Calculated properties

first transition state in the aqueous cleavage of the Zn-O bond of Zn(OH)(H2O)2-OGa(OH)2(H2O) (a cluster model of an oxide of In, Ga, Zn or Sn, such as IGZO or ITO) by HF, 3 further explicit waters, etchant at 1 mol/L, a path on which the metal first binds the new group; at this point: Zn-F forms; B3LYP-D4/C-PCM; angle of the bond being formed to the leaving-group bond: 89 °